Within LDA, In₄B₂N₅As (P3m1) is found to have a calculated band gap of 0.00 eV. Within LDA, C₈H₁₈N₂O₄ (C2/m) (under 1.5 GPa) is found to have a calculated band gap of 4.64 eV. Within HSE06+D3(BJ), C₁₂H₆Se₆ (C2/c) (under 4 GPa) (remark: doubtful: the cell isn't fully relaxed) is found to have a calculated band gap of 1.29 eV. Within HSE, MgGaF₅ (C2/c) is found to have a calculated band gap of 7.77 eV.